r2SCAN gives LuAu2In (Fm-3m) a Lu 5d electron count per atom (filled states) of 2.3, an occupied Lu 5d band centre relative to E_F of -3.24 eV, a Lu 4f electron count per atom (filled states) of 14, an occupied Lu 4f band centre relative to E_F of -5.36 eV, an Au 5d electron count per atom (filled states) of 9.6 and an occupied Au 5d band centre relative to E_F of -5.03 eV. r2SCAN+rVV10 predicts that monoclinic KSmGeSe4 (P21) has a Se 4p electron count per atom (filled states) of 4.6 and a band center ε_4p − E_VBM of occupied Se states of -1.83 eV. r2SCAN gives hexagonal Ta4WS8 (P63/mmc) a W 5d electron count per atom (filled states) of 4.8, an occupied W 5d band centre relative to E_F of -3.69 eV, a Ta 5d electron count per atom (filled states) of 4.0, a S 3p electron count per atom (filled states) of 4.4 and an occupied S 3p band centre relative to E_F of -4.53 eV. r2SCAN+rVV10 predicts that trigonal WMo2Te4Se2 (P3m1) has a W 5d electron count per atom (filled states) of 5.2, a band center ε_5d − E_VBM of occupied W states of -2.43 eV, a Mo 4d electron count per atom (filled states) of 5.3, a band center ε_4d − E_VBM of occupied Mo states of -2.81 eV, a Te 5s electron count per atom (filled states) of 1.8 and a band center ε_5s − E_VBM of occupied Te states of -11.39 eV. r2SCAN gives orthorhombic SrPd5As2 (Immm) a Pd 4d electron count per atom (filled states) of 9.3, an occupied Pd 4d band centre relative to E_F of -3.03 eV, an As 4s electron count per atom (filled states) of 1.6, an occupied As 4s band centre relative to E_F of -11.99 eV, an As 4p electron count per atom (filled states) of 3.7 and an occupied As 4p band centre relative to E_F of -4.40 eV. r2SCAN+rVV10 gives triclinic Pb2HgO2(SO4) (P-1) a Pb 6s electron count per atom (filled states) of 1.8, a band center ε_6s − E_VBM of occupied Pb states of -5.34 eV, a Pb 6p electron count per atom (filled states) of 1.0, a band center ε_6p − E_VBM of occupied Pb states of -3.09 eV, a Hg 5d electron count per atom (filled states) of 9.7 and a band center ε_5d − E_VBM of occupied Hg states of -5.52 eV. r2SCAN gives tetragonal Sr2Rh5InB2 (P4/mbm) a Rh 4d electron count per atom (filled states) of 8.4, an occupied Rh 4d band centre relative to E_F of -2.42 eV, an In 5s electron count per atom (filled states) of 1.1, an occupied In 5s band centre relative to E_F of -6.06 eV, an In 5p electron count per atom (filled states) of 2.3 and an occupied In 5p band centre relative to E_F of -2.69 eV. r2SCAN gives rhombohedral Mg4AuGa (R-3m) an Au 5d electron count per atom (filled states) of 9.8, an occupied Au 5d band centre relative to E_F of -5.09 eV, a Ga 4s electron count per atom (filled states) of 1.7, an occupied Ga 4s band centre relative to E_F of -6.29 eV, a Ga 4p electron count per atom (filled states) of 3.9 and an occupied Ga 4p band centre relative to E_F of -1.84 eV.